Simulation summary

Q: What does LDA give for a neutral arsenic antisite on the gallium site (site 3 of 7) in monoclinic ordered Ga0.875Al0.125As in Cm, no. 8 (48-atom cell, from the pure elements) (remark: doubtful: it includes the strain energy of another functional's geometry)?
A: The formation energy is 2.14 eV.